DFT results

| Formula | Symmetry | Case | Functional | Remark | ²⁹Si isotropic hyperfine coupling constant [MHz] | ²⁹Si dipolar hyperfine coupling T (A∥ = a_iso + 2T) [MHz] |
|---|---|---|---|---|---|---|
| 4H-SiC | - | Ga–Si defect pair (Ga(Si)–Si(C)), 4H polytype, charge 0, spin 1/2, on the hexagonal site of Si and the quasi-cubic site of C, about Cs symmetry, nucleus: Si with 3 C at 1.87 to 1.88 Å and 1 Si at 2.15 Å, 2.15 Å from the atom with the most spin, mean of 2 alike | HSE | the isotropic part lacks core polarization | 6.75 | -2.82 |
| diamond cubic Si | Fd-3m | Pt–Li defect pair (Pt(Si)–Li(i)), charge 0, spin 1/2, about C1 symmetry, nucleus: Si with 4 Si at 2.35 to 2.36 Å, 3.86 Å from the atom with the most spin, mean of 2 alike | r²SCAN on HSE06 geometries | the ground state is unsure; the isotropic part lacks core polarization | -25.9 | -3.53 |